WMo<sub>2</sub>O<sub>8</sub> (space group P-3m1) was studied in HSE06 (remark: doubtful: it includes the strain energy of another functional's geometry), where its ΔH<sub>f</sub> equals -1.90 eV atom⁻¹.